Calculated properties

According to r2SCAN meta-GGA, the 99Ru Mössbauer spectrum of CoRuIr in Imm2 has a ruthenium isomer shift referenced to metallic ruthenium of -0.04 mm/s, an electric quadrupole interaction parameter eQV_zz for ruthenium of -0.10 mm/s, a zz component of the Ru electric-field-gradient tensor in its principal axis system of -1.32 ×10²¹ V/m² and a quadrupole asymmetry parameter for ruthenium of 0.24. At the r2SCAN meta-GGA level, recoil-free γ-ray resonance absorption by ruthenium-99 in Hf-Ta-Ru compound HfTaRu2 in P4/mmm shows a ruthenium isomer shift referenced to metallic ruthenium of -0.06 mm/s, an electric quadrupole interaction parameter eQV_zz for ruthenium of 0.06 mm/s, a zz component of the Ru electric-field-gradient tensor in its principal axis system of 0.75 ×10²¹ V/m² and a quadrupole asymmetry parameter for ruthenium of 0.00. According to r2SCAN meta-GGA, recoil-free γ-ray resonance absorption by ruthenium-99 in TlRuS2O8 in R-3 has a ruthenium isomer shift referenced to metallic ruthenium of -0.73 mm/s, an electric quadrupole interaction parameter eQV_zz for ruthenium of 1.39 mm/s, a zz component of the Ru electric-field-gradient tensor in its principal axis system of 17.9 ×10²¹ V/m² and a quadrupole asymmetry parameter for ruthenium of 0.00. According to r2SCAN meta-GGA, the 99Ru Mössbauer spectrum of Nb3Ru4Zn in I4/mmm has a ruthenium isomer shift referenced to metallic ruthenium of -0.12 mm/s, an electric quadrupole interaction parameter eQV_zz for ruthenium of 0.12 mm/s, a zz component of the Ru electric-field-gradient tensor in its principal axis system of 1.56 ×10²¹ V/m² and a quadrupole asymmetry parameter for ruthenium of 0.25. According to r2SCAN meta-GGA, recoil-free γ-ray resonance absorption by ruthenium-99 in Nb-Ru-Ir compound Nb2RuIr in P4/mmm has a ruthenium isomer shift referenced to metallic ruthenium of -0.02 mm/s, an electric quadrupole interaction parameter eQV_zz for ruthenium of 0.37 mm/s, a zz component of the Ru electric-field-gradient tensor in its principal axis system of 4.80 ×10²¹ V/m² and a quadrupole asymmetry parameter for ruthenium of 0.00. At the r2SCAN meta-GGA level, the 99Ru Mössbauer spectrum of La3Ru2Ag in P4/mmm shows a ruthenium isomer shift referenced to metallic ruthenium of 0.00 mm/s, an electric quadrupole interaction parameter eQV_zz for ruthenium of 0.20 mm/s, a zz component of the Ru electric-field-gradient tensor in its principal axis system of 2.59 ×10²¹ V/m² and a quadrupole asymmetry parameter for ruthenium of 0.00. According to r2SCAN meta-GGA, recoil-free γ-ray resonance absorption by ruthenium-99 in La-Ru-Ir-Pt compound La8RuIrPt2 in P2/m has a ruthenium isomer shift referenced to metallic ruthenium of 0.41 mm/s, an electric quadrupole interaction parameter eQV_zz for ruthenium of 0.57 mm/s, a zz component of the Ru electric-field-gradient tensor in its principal axis system of 7.30 ×10²¹ V/m² and a quadrupole asymmetry parameter for ruthenium of 0.89. At the r2SCAN meta-GGA level, recoil-free γ-ray resonance absorption by ruthenium-99 in Sc-Ru-In compound ScRuIn5 in P4/mmm shows a ruthenium isomer shift referenced to metallic ruthenium of -0.61 mm/s, an electric quadrupole interaction parameter eQV_zz for ruthenium of 0.15 mm/s, a zz component of the Ru electric-field-gradient tensor in its principal axis system of 1.98 ×10²¹ V/m² and a quadrupole asymmetry parameter for ruthenium of 0.00. According to r2SCAN meta-GGA, recoil-free γ-ray resonance absorption by ruthenium-99 in Ti-Ru-Rh compound TiRuRh6 in P4/mmm has a ruthenium isomer shift referenced to metallic ruthenium of -0.05 mm/s, an electric quadrupole interaction parameter eQV_zz for ruthenium of 0.16 mm/s, a zz component of the Ru electric-field-gradient tensor in its principal axis system of 2.01 ×10²¹ V/m² and a quadrupole asymmetry parameter for ruthenium of 0.00. At the r2SCAN meta-GGA level, recoil-free γ-ray resonance absorption by ruthenium-99 in Co-Ru compound Co5Ru in Amm2 shows a ruthenium isomer shift referenced to metallic ruthenium of 0.07 mm/s, an electric quadrupole interaction parameter eQV_zz for ruthenium of 0.43 mm/s, a zz component of the Ru electric-field-gradient tensor in its principal axis system of 5.55 ×10²¹ V/m² and a quadrupole asymmetry parameter for ruthenium of 0.21. At the r2SCAN meta-GGA level, recoil-free γ-ray resonance absorption by ruthenium-99 in titanium iron ruthenium silicide TiFeRuSi in F-43m shows a ruthenium isomer shift referenced to metallic ruthenium of -0.22 mm/s and an electric quadrupole interaction parameter eQV_zz for ruthenium of 0.00 mm/s. At the r2SCAN meta-GGA level, recoil-free γ-ray resonance absorption by ruthenium-99 in Ti-Ru-Pt compound Ti3Ru2Pt in P4/mmm shows a ruthenium isomer shift referenced to metallic ruthenium of -0.01 mm/s, an electric quadrupole interaction parameter eQV_zz for ruthenium of -0.04 mm/s, a zz component of the Ru electric-field-gradient tensor in its principal axis system of -0.54 ×10²¹ V/m² and a quadrupole asymmetry parameter for ruthenium of 0.00. According to r2SCAN meta-GGA, recoil-free γ-ray resonance absorption by ruthenium-99 in Zr-Fe-Ru compound Zr2FeRu in P4/mmm has a ruthenium isomer shift referenced to metallic ruthenium of -0.01 mm/s and an electric quadrupole interaction parameter eQV_zz for ruthenium of 0.03 mm/s. According to r2SCAN meta-GGA, the 99Ru Mössbauer spectrum of GdRu3B2 in P6/mmm has a ruthenium isomer shift referenced to metallic ruthenium of -0.17 mm/s, an electric quadrupole interaction parameter eQV_zz for ruthenium of 0.49 mm/s, a zz component of the Ru electric-field-gradient tensor in its principal axis system of 6.38 ×10²¹ V/m² and a quadrupole asymmetry parameter for ruthenium of 0.97. At the r2SCAN meta-GGA level, recoil-free γ-ray resonance absorption by ruthenium-99 in Zr-Ru-Pt-In compound ZrRuPtIn in F-43m shows a ruthenium isomer shift referenced to metallic ruthenium of -0.52 mm/s, an electric quadrupole interaction parameter eQV_zz for ruthenium of 0.01 mm/s, a zz component of the Ru electric-field-gradient tensor in its principal axis system of 0.065 ×10²¹ V/m² and a quadrupole asymmetry parameter for ruthenium of 0.00. At the r2SCAN meta-GGA level, recoil-free γ-ray resonance absorption by ruthenium-99 in Hf-V-Ru compound HfVRu2 in Fm-3m shows a ruthenium isomer shift referenced to metallic ruthenium of -0.06 mm/s, an electric quadrupole interaction parameter eQV_zz for ruthenium of -0.15 mm/s, a zz component of the Ru electric-field-gradient tensor in its principal axis system of -1.95 ×10²¹ V/m² and a quadrupole asymmetry parameter for ruthenium of 0.13. At the r2SCAN meta-GGA level, recoil-free γ-ray resonance absorption by ruthenium-99 in Co-Ru-Al compound CoRuAl2 in P4/mmm shows a ruthenium isomer shift referenced to metallic ruthenium of -0.36 mm/s, an electric quadrupole interaction parameter eQV_zz for ruthenium of -0.08 mm/s, a zz component of the Ru electric-field-gradient tensor in its principal axis system of -1.09 ×10²¹ V/m² and a quadrupole asymmetry parameter for ruthenium of 0.93. At the r2SCAN meta-GGA level, recoil-free γ-ray resonance absorption by ruthenium-99 in Y-Ni-Ru compound Y2Ni15Ru2 in R-3m shows a ruthenium isomer shift referenced to metallic ruthenium of -0.06 mm/s, an electric quadrupole interaction parameter eQV_zz for ruthenium of 0.55 mm/s, a zz component of the Ru electric-field-gradient tensor in its principal axis system of 7.15 ×10²¹ V/m² and a quadrupole asymmetry parameter for ruthenium of 0.00. According to r2SCAN meta-GGA, recoil-free γ-ray resonance absorption by ruthenium-99 in Ti-Mn-Ru compound Ti6Mn5Ru in Immm has a ruthenium isomer shift referenced to metallic ruthenium of 0.14 mm/s, an electric quadrupole interaction parameter eQV_zz for ruthenium of 0.07 mm/s, a zz component of the Ru electric-field-gradient tensor in its principal axis system of 0.94 ×10²¹ V/m² and a quadrupole asymmetry parameter for ruthenium of 0.98. According to r2SCAN meta-GGA, the 99Ru Mössbauer spectrum of CaCoRuSi2 in I-4m2 has a ruthenium isomer shift referenced to metallic ruthenium of -0.20 mm/s, an electric quadrupole interaction parameter eQV_zz for ruthenium of 0.30 mm/s, a zz component of the Ru electric-field-gradient tensor in its principal axis system of 3.90 ×10²¹ V/m² and a quadrupole asymmetry parameter for ruthenium of 0.00. According to r2SCAN meta-GGA, recoil-free γ-ray resonance absorption by ruthenium-99 in manganese ruthenium germanide MnRuGe in P-62m has a ruthenium isomer shift referenced to metallic ruthenium of -0.50 mm/s, an electric quadrupole interaction parameter eQV_zz for ruthenium of -0.28 mm/s, a zz component of the Ru electric-field-gradient tensor in its principal axis system of -3.59 ×10²¹ V/m² and a quadrupole asymmetry parameter for ruthenium of 0.12. According to r2SCAN meta-GGA, recoil-free γ-ray resonance absorption by ruthenium-99 in Ti-Ru-Rh compound Ti2RuRh in Fm-3m has a ruthenium isomer shift referenced to metallic ruthenium of 0.03 mm/s and an electric quadrupole interaction parameter eQV_zz for ruthenium of 0.00 mm/s. At the r2SCAN meta-GGA level, recoil-free γ-ray resonance absorption by ruthenium-99 in V-Mo-Ru compound V3MoRu2 in P4/mmm shows a ruthenium isomer shift referenced to metallic ruthenium of 0.06 mm/s, an electric quadrupole interaction parameter eQV_zz for ruthenium of -0.22 mm/s, a zz component of the Ru electric-field-gradient tensor in its principal axis system of -2.86 ×10²¹ V/m² and a quadrupole asymmetry parameter for ruthenium of 0.00. According to r2SCAN meta-GGA, recoil-free γ-ray resonance absorption by ruthenium-99 in magnesium ruthenium silicide MgRu2Si2 in P4/mbm has a ruthenium isomer shift referenced to metallic ruthenium of -0.41 mm/s, an electric quadrupole interaction parameter eQV_zz for ruthenium of -0.40 mm/s, a zz component of the Ru electric-field-gradient tensor in its principal axis system of -5.20 ×10²¹ V/m² and a quadrupole asymmetry parameter for ruthenium of 0.52. According to r2SCAN meta-GGA, recoil-free γ-ray resonance absorption by ruthenium-99 in vanadium ruthenium phosphide VRuP2 in Pmc21 has a ruthenium isomer shift referenced to metallic ruthenium of -0.44 mm/s, an electric quadrupole interaction parameter eQV_zz for ruthenium of 0.54 mm/s, a zz component of the Ru electric-field-gradient tensor in its principal axis system of 6.92 ×10²¹ V/m² and a quadrupole asymmetry parameter for ruthenium of 0.63. At the r2SCAN meta-GGA level, recoil-free γ-ray resonance absorption by ruthenium-99 in nickel ruthenium zinc carbide Ni2RuZnC in P4/mmm shows a ruthenium isomer shift referenced to metallic ruthenium of -0.45 mm/s, an electric quadrupole interaction parameter eQV_zz for ruthenium of -0.50 mm/s, a zz component of the Ru electric-field-gradient tensor in its principal axis system of -6.40 ×10²¹ V/m² and a quadrupole asymmetry parameter for ruthenium of 0.00. At the r2SCAN meta-GGA level, the 99Ru Mössbauer spectrum of MgRuAl11 in C2/m shows a ruthenium isomer shift referenced to metallic ruthenium of -0.38 mm/s and an electric quadrupole interaction parameter eQV_zz for ruthenium of 0.07 mm/s. At the r2SCAN meta-GGA level, recoil-free γ-ray resonance absorption by ruthenium-99 in V-Ru-Ir-Ga compound VRuIrGa in F-43m shows a ruthenium isomer shift referenced to metallic ruthenium of -0.42 mm/s and an electric quadrupole interaction parameter eQV_zz for ruthenium of 0.00 mm/s. At the r2SCAN meta-GGA level, recoil-free γ-ray resonance absorption by ruthenium-99 in V-Mn-Ru compound V5MnRu2 in I4/mmm shows a ruthenium isomer shift referenced to metallic ruthenium of 0.13 mm/s, an electric quadrupole interaction parameter eQV_zz for ruthenium of -0.10 mm/s, a zz component of the Ru electric-field-gradient tensor in its principal axis system of -1.27 ×10²¹ V/m² and a quadrupole asymmetry parameter for ruthenium of 0.00. According to r2SCAN meta-GGA, recoil-free γ-ray resonance absorption by ruthenium-99 in Sc-Ru-Cu-In compound Sc4Ru2CuIn in R-3m has a ruthenium isomer shift referenced to metallic ruthenium of 0.05 mm/s, an electric quadrupole interaction parameter eQV_zz for ruthenium of -0.01 mm/s, a zz component of the Ru electric-field-gradient tensor in its principal axis system of -0.084 ×10²¹ V/m² and a quadrupole asymmetry parameter for ruthenium of 0.00. At the r2SCAN meta-GGA level, recoil-free γ-ray resonance absorption by ruthenium-99 in strontium rhodium ruthenium oxide Sr6RhRu2O12 in C2/m shows a ruthenium isomer shift referenced to metallic ruthenium of -0.16 mm/s, an electric quadrupole interaction parameter eQV_zz for ruthenium of 0.63 mm/s, a zz component of the Ru electric-field-gradient tensor in its principal axis system of 8.16 ×10²¹ V/m² and a quadrupole asymmetry parameter for ruthenium of 0.34. According to r2SCAN meta-GGA, recoil-free γ-ray resonance absorption by ruthenium-99 in potassium barium ruthenium oxide K2BaRuO4 in I-4m2 has a ruthenium isomer shift referenced to metallic ruthenium of 0.42 mm/s, an electric quadrupole interaction parameter eQV_zz for ruthenium of 0.10 mm/s, a zz component of the Ru electric-field-gradient tensor in its principal axis system of 1.23 ×10²¹ V/m² and a quadrupole asymmetry parameter for ruthenium of 0.00.